Computed values

* single Bi adatom on the Ni(111) surface: r2SCAN+rVV10 (remark: this method missed its lab check on metal adatoms) adsorption energy referenced to the isolated gas-phase atom (negative if bound) -3.815 eV
* single Cu adatom on the Cu_0.75Ti_0.25 surface alloy on Cu(111) (alloyed in the top layer only): r2SCAN+rVV10 (remark: this method missed its lab check on metal adatoms; the added element's arrangement is assumed) adsorption energy referenced to the isolated gas-phase atom (negative if bound) -3.383 eV
* a single Ru adatom on W(110) with Ru in a quarter of its top layer: RPBE (remark: the same calculation in r2SCAN+rVV10 missed its lab check on metal adatoms; the added element's arrangement is assumed) adsorption energy referenced to the isolated gas-phase atom (negative if bound) -6.063 eV
* Cu/Ta(110) (single adatom, 3% biaxial tensile strain): GGA-PBEsol (remark: the same calculation in r2SCAN+rVV10 missed its lab check on metal adatoms) adsorption energy referenced to the isolated gas-phase atom (negative if bound) -4.003 eV
* Si on 1L 1T-HfS₂ (one adsorbed atom): GGA-PBEsol (remark: not checked against measurements) adsorption energy referenced to the isolated gas-phase atom (negative if bound) -3.249 eV
* a single Cu adatom on two layers of pseudomorphic Ru on Ir(111): r2SCAN+rVV10 (remark: this method missed its lab check on metal adatoms; the program warned about an electronic state; the added element's arrangement is assumed) adsorption energy referenced to the isolated gas-phase atom (negative if bound) -3.527 eV
* single Rh adatom on the Rh_0.75Mg_0.25 surface alloy on Rh(111) (alloyed in the top layer only): r2SCAN+rVV10 (remark: this method missed its lab check on metal adatoms; the slab's magnetism may be an artefact; the added element's arrangement is assumed) adsorption energy referenced to the isolated gas-phase atom (negative if bound) -4.611 eV
* a single Ge adatom on bare θ-TaN(0001), ending in Ta: r2SCAN+rVV10 (remark: not checked against measurements; the program warned about an electronic state; the slab's magnetism may be an artefact) adsorption energy referenced to the isolated gas-phase atom (negative if bound) -5.225 eV
* one adsorbed Cu atom on the bare (110) surface of InAs: r2SCAN+rVV10 (remark: this method missed its lab check on metal adatoms; the adatom is metastable, as it's lower once it enters or rearranges the surface) adsorption energy referenced to the isolated gas-phase atom (negative if bound) -2.499 eV
* single Cu adatom on monolayer h-BN: rev-vdW-DF2 (remark: the same calculation in r2SCAN+rVV10 missed its lab check on metal adatoms) adsorption energy referenced to the isolated gas-phase atom (negative if bound) -0.360 eV
* a single Ru adatom on bare MgO(100): rev-vdW-DF2 (remark: the same calculation in r2SCAN+rVV10 missed its lab check on metal adatoms) adsorption energy referenced to the isolated gas-phase atom (negative if bound) -1.437 eV
* single Cu adatom on diamond(111), with one H on each top C atom: r2SCAN+rVV10 (remark: this method missed its lab check on metal adatoms; a lower site between the capping atoms may have been missed) adsorption energy referenced to the isolated gas-phase atom (negative if bound) -0.482 eV